With derived from perturbation theory for the dielectric response (r²SCAN), we obtain for CsUVO6 [P2_1/c] a maximum refractive index n over all polarization directions of 2.04 and a max. principal BEC of V of 5.81 e. With derived from perturbation theory for the dielectric response (r²SCAN), we obtain for BiSnSe2Br [C2/m] a maximum refractive index n over all polarization directions of 3.99 and an average Born effective charge of Bi of 5.27 e. Calculations on Pd2TiTe2 [I-42d] with derived from perturbation theory for the dielectric response (r²SCAN) yield a maximum refractive index n over all polarization directions of 4.36 and an average Born effective charge of Pd of -2.03 e. With derived from perturbation theory for the dielectric response (r²SCAN), we obtain for α-GeSe [Pnma] a maximum refractive index n over all polarization directions of 3.67 and an average Born effective charge of Ge of 2.59 e. Calculations on HgVO3 [P-1] with derived from perturbation theory for the dielectric response (r²SCAN) yield a maximum refractive index n over all polarization directions of 2.65 and a max. principal BEC of V of 6.12 e. With derived from perturbation theory for the dielectric response (r²SCAN), we obtain for PdP4S5 [P2_1/m] a maximum refractive index n over all polarization directions of 2.61 and an average Born effective charge of Pd of -0.67 e. Calculations on Cs2ZrSnTe4 [C2/c] with derived from perturbation theory for the dielectric response (r²SCAN) yield a maximum refractive index n over all polarization directions of 3.03 and a max. principal BEC of Zr of 6.64 e. With derived from perturbation theory for the dielectric response (r²SCAN), we obtain for rock-salt PbTe [Fm-3m] a maximum refractive index n over all polarization directions of 4.84 and an average Born effective charge of Pb of 5.77 e.